Simulation summary

RPBE gives the (010) surface of CoFe [Cmmm] (16.1 Å film) (remark: doubtful: it includes the strain energy of another functional's geometry) a surface energy per unit area of 2.25 J/m2.